Computed values

rev-vdW-DF2 gives W<sub>2</sub>Re<sub>2</sub>MoS<sub>6</sub>Se<sub>4</sub> (space group No. 8) a theoretical band gap of 0.00 eV. HSE06 hybrid DFT gives the (101) surface of La<sub>9</sub>Ga<sub>4</sub> (space group No. 87) (film thickness 4.7 Å) a theoretical band gap of 0.00 eV. r2SCAN meta-GGA predicts that the (010) surface of MgLa2IrO6 (space group P21/c) (11.2 Å film) has a theoretical band gap of 0.24 eV. r2SCAN meta-GGA predicts that the (001) surface of LaCoGe2 (space group Cmcm) (12.6 Å film) has a theoretical band gap of 0.00 eV. LAK predicts that Cu<sub>3</sub>Sc<sub>2</sub>InO<sub>6</sub> (space group No. 12) has a theoretical band gap of 2.27 eV. GW (G0W0@PBEsol) gives the (10-11) surface of MgBe<sub>2</sub>P<sub>2</sub> (space group No. 164) (film thickness 14.0 Å) a theoretical band gap of 1.75 eV. optB88-vdW gives WSTe (space group No. 44) a theoretical band gap of 0.73 eV. PBEsol+D3(BJ) predicts that the (100) surface of SrAu2Zn2 (space group I4/mmm) (8.4 Å film) has a theoretical band gap of 0.00 eV. HSE06 hybrid DFT predicts that the (11-20) surface of Hf<sub>2</sub>ZrC<sub>2</sub>N (space group No. 164) (film thickness 6.5 Å) has a theoretical band gap of 0.00 eV. HSE03 predicts that the (110) surface of Mn3Pt2Ni5 (space group Pmmm) (8.4 Å film) has a theoretical band gap of 0.00 eV. HSE06 hybrid DFT gives Mg<sub>4</sub>As<sub>2</sub>N (space group No. 69) a theoretical band gap of 0.00 eV. DFT (PBEsol) gives dittmarite-type KH2NiPO5 a theoretical band gap of 1.17 eV.